Task: estimate the PBEsol result for Cs2Sb2SSe3 (P1).
Answer: atomic volume 39 Å^3/atom

Task: estimate the DD-RSH-CAM result for SiSeS (P2/m).
Answer: calculated minimum vertical band gap 1.708 eV

Task: estimate the r²SCAN result for CsPbCO3F (P-6m2) (+1% biaxial strain in the (0001) plane).
Answer: strain-induced change in total energy 1.069 meV per atom and average of the two in-plane principal stresses (tension taken as positive) 0.929 GPa

Task: estimate the HSE06 result for Ga2AlBP4 (P3m1).
Answer: calculated minimum vertical band gap 1.449 eV

Q: What does r²SCAN give for Al2InP3 (P3m1)?
A: The atomic volume is 22 Å^3/atom.

Q: What does mBEEF give for CuGaSiO4 (Imma) (remark: doubtful: so small a gap may close between the k-points)?
A: The calculated E_gap is 0.0 eV.

Q: What does r²SCAN give for TaW3Nb2 (Cmm2) (in the unit cell of TaW3Mo2)?
A: The total EPC strength λ is 0.488 and the electron mean free path at 300 K is 9.111 nm.

Q: What does r²SCAN give for Al4PAs2Sb (R3m) (at 1.5 GPa)?
A: The dilatation ΔV/V is -1.971 %.